Simulation summary

crystal, symmetry, system, functional, remark, result
4H-SiC, P63mc, "(10-10) surface, 8.0 Å film, hydrogen-capped", HSE06, -, electron affinity 1.81 eV
Mn₂CrCGe(100) slab, "I4/mcm, no. 140", 7.8 Å film, HSE06, doubtful: it includes the strain energy of another functional's geometry, surface energy 1.11 J/m²
double perovskite Ba₂MgUO₆, -, "neutral missing Ba atom, 40-atom cell, from the pure elements", PET-OMat-S+D3(BJ) (machine-learned potential), -, defect formation energy 8.47 eV
Hf₂ZrCo, "Cmc2₁, no. 36", -, HSE12s, -, computed band gap 0.00 eV
Hf2Si, I4/mcm, "(100) surface, 13.0 Å film", r2SCAN+SOC, doubtful: it includes the strain energy of another functional's geometry, surface energy 2.79 J/m²
As3Se4, -, "Sb substituting for As (site 1 of 2) in a sheet, 1 in 12", r²SCAN, -, work function 4.53 eV
TiMo₂Al₈, "Cm, no. 8", "Ta-on-Ti substitution, 1 in 5", rev-vdW-DF2, -, density of states within about 0.4 eV of the Fermi level 0.418 states/eV per atom
HfWO₄(100) slab, "P4/nmm, no. 129", 7.1 Å film, r²SCAN, "doubtful: the cells may differ in a second way, such as a distortion that only some of them made, so their differences needn't come from the stated change", work function 3.54 eV